* CaCuSF (P4/nmm), Cl on the S site (Cl_S): r²SCAN with HSE06 band edges (remark: further charges may be stable) transition level above valence band (+1/-1) 2.20 eV, transition level below conduction band (+1/-1) 0.69 eV
* Cu2MgTiS4 (I-42m), Cu-site vacancy (V_Cu): r²SCAN with HSE06 band edges transition level above valence band (0/-1) 0.16 eV, transition level below conduction band (0/-1) 1.79 eV